Calculated properties

With DFT (PBEsol), we obtain for Sc2LiCu2 in I4/mmm an elastic constant C33 of 62.89 GPa, an elastic constant C44 of 43.46 GPa, a νH of 0.259, a longitudinal wave velocity of the polycrystalline aggregate of 4.775 km/s, an aggregate shear-wave velocity VS of 2.723 km/s and a ΘD (elastic) of 350.3 K.

With DFT (PBEsol), we obtain for ordered Sr2Zn0.5Cd0.5Si2OS6 in P-4 an elastic constant C33 of 77.32 GPa, an elastic constant C44 of 12.27 GPa, a νH of 0.322, a longitudinal wave velocity of the polycrystalline aggregate of 4.634 km/s, an aggregate shear-wave velocity VS of 2.373 km/s and a ΘD (elastic) of 281.1 K.

With DFT (PBEsol), we obtain for Zr6CAs in R-3 an elastic constant C33 of 188.3 GPa, an elastic constant C44 of 27.51 GPa, a νH of 0.362, a longitudinal wave velocity of the polycrystalline aggregate of 4.695 km/s, an aggregate shear-wave velocity VS of 2.184 km/s and a ΘD (elastic) of 272.1 K.

With r2SCAN meta-GGA, we obtain for MgB2Se4 in I4/m (keeping the MgB2S4 lattice) an elastic constant C33 of 191.6 GPa, an elastic constant C44 of 32.41 GPa, a νH of 0.301, a longitudinal wave velocity of the polycrystalline aggregate of 4.979 km/s, an aggregate shear-wave velocity VS of 2.655 km/s and a ΘD (elastic) of 340.8 K.

With r2SCAN meta-GGA, we obtain for LaOH in R-3m an elastic constant C33 of 137.6 GPa, an elastic constant C44 of 44.64 GPa, a νH of 0.270, a longitudinal wave velocity of the polycrystalline aggregate of 5.313 km/s, an aggregate shear-wave velocity VS of 2.982 km/s and a ΘD (elastic) of 394.9 K.

Calculations on BaSe in P63/mmc with r2SCAN meta-GGA yield an elastic constant C33 of 88.50 GPa, an elastic constant C44 of 21.92 GPa, a νH of 0.272, a longitudinal wave velocity of the polycrystalline aggregate of 3.602 km/s, an aggregate shear-wave velocity VS of 2.017 km/s and a ΘD (elastic) of 201.8 K.

Calculations on V2WCr2 in R-3m with DFT (PBEsol) yield an elastic constant C33 of 338.5 GPa, an elastic constant C44 of 117.6 GPa, a νH of 0.334, a longitudinal wave velocity of the polycrystalline aggregate of 6.094 km/s, an aggregate shear-wave velocity VS of 3.043 km/s and a ΘD (elastic) of 435.3 K.

With r2SCAN meta-GGA, we obtain for SrCd2P2 in P-3m1 an elastic constant C33 of 98.31 GPa, an elastic constant C44 of 33.73 GPa, a νH of 0.241, a longitudinal wave velocity of the polycrystalline aggregate of 4.606 km/s, an aggregate shear-wave velocity VS of 2.692 km/s and a ΘD (elastic) of 308.0 K.